baddeleyite (zirconium dioxide), Al_Zr–Cl_O center, charge -1, spin 1/2, on the O site with 3 Zr at a mean 2.09 Å, about C1 symmetry, nucleus: Zr with 7 O at 2.05 to 2.30 Å, 3.29 Å from the atom with the most spin by hybrid DFT (HSE06) (remark: not checked against measurements) => quadrupolar coupling constant of ⁹¹Zr -22.1 MHz, electric field gradient asymmetry parameter 0.29